Q: What does DFT-LDA give for Sn3Si3N8 (Pm) (+1.2% biaxial strain in the (010) plane)?
A: The effective mass of electrons is 0.32 m_0.

Q: What does PBE+D3(BJ) give for ordered Hf$_{0.6}$Zr$_{0.4}$S$_{2}$ (C2/m) (-1% strain applied along the [010] axis)?
A: The effective mass of electrons is 0.53 m_0.

Task: estimate the DFT (PBEsol) result for yttrium indium oxide (YInO$_{3}$) (R32).
Answer: effective mass of electrons 0.32 m_0

Q: What does vdW-DF give for Sr$_{2}$ScTaO$_{6}$ (Amm2) (shear strain of +1.8% between the [001] and [100] directions) (remark: doubtful: the cell may not be fully relaxed)?
A: The effective mass of electrons is 0.47 m_0.